Calculated properties

Crystal  Space group  Functional  Theoretical bandgap energy [eV]
Ag<sub>2</sub>SiSe<sub>3</sub>  Imm2  HSE06  0.6